- Ru$_{2}$Cu$_{3}$Al$_{5}$ (C2/m), $\mathrm{Ge_{Al}}$ center (next to 6 Al, 4 Cu and 4 Ru), 10% Ge substitution: DFT (PBEsol) lattice constant a 12.63 Å, length of lattice vector b 4.194 Å, lattice parameter c 5.102 Å, average bond length at the dopant site (14 nearest neighbors) 2.738 Å, volumetric strain based on volume per atom 0.258 %